Computed values

Crystal & Symmetry & Theory & Remark & Electron effective mass [m_e] \\
\hline
CsRbCdCa$_{2}$O$_{4}$ & Cm & r2SCAN & - & 0.38 \\
HfZrN2O & I4mm & LDA & doubtful & 0.31 \\
AgLaF$_{4}$ & P4/mmm & LDA & - & 0.53 \\
Mg$_{3}$HgO$_{4}$ & Imm2 & r2SCAN & - & 0.28 \\
Li$_{6}$S$_{2}$Se & I4/mmm & PBEsol & doubtful & 0.39 \\
YInAl2N4 & I-4 & LDA & - & 0.25 \\
BeCdZn$_{2}$Se$_{4}$ & R3m & r2SCAN+D3(BJ)-ATM & - & 0.14 \\
BaPbF$_{4}$ & P4/mmm & r2SCAN & - & 0.53 \\
K$_{2}$PF$_{5}$ & I4mm & r2SCAN & - & 1.05 \\
BaSb2O4 & R-3m & rVV10 & - & 2.07 \\
BeAg2GeS4 & I-42m & MS1 & - & 0.24 \\
AgBiW$_{2}$O$_{8}$ & I-4 & TASK & - & 1.34 \\
KIrS$_{2}$ & R3m & SCAN & - & 0.43 \\
Sn$_{2}$Hg$_{2}$ZnS$_{5}$ & R3m & r2SCAN & doubtful: the gap is so narrow that the bands may be inverted & 0.86 \\
Mg$_{4}$BeCdTe$_{6}$ & Cm & PBEsol & - & 0.16 \\
SrScTe3 & C2/m & MVS & doubtful & 0.81 \\